{"compound": "amorphous indium gallium oxide with an atomic In:Ga ratio of 1:5", "system": "Ga atom (bonded to 5 O; 3.66 Å from the defect) at an O vacancy (charge 0; the missing O was bonded to 3 Ga; nearest metals Ga at 1.5 Å, Ga at 1.5 Å, Ga at 3.4 Å, Ga at 3.7 Å and Ga at 3.7 Å)", "method": "r²SCAN", "remark": "such values missed their lab check; a learned potential made the glass; includes a lasting rearrangement of the glass; the sign means little, as η is near 1", "⁷¹Ga C_Q [MHz]": 19.7, "η (EFG)": 0.96}
{"compound": "amorphous In-Ga-Zn oxide (In:Ga:Zn = 2:1:3)", "system": "Ga atom (bonded to 5 O; 2.39 Å from the defect) at interstitial H (charge +1; as a hydroxyl; nearest metals Ga at 2.4 Å, In at 2.5 Å, Zn at 2.6 Å, Zn at 2.7 Å and In at 3.2 Å)", "method": "LAK on r2SCAN geometries", "remark": "such values missed their lab check; a learned potential made the glass; includes a lasting rearrangement of the glass", "⁷¹Ga C_Q [MHz]": -9.8}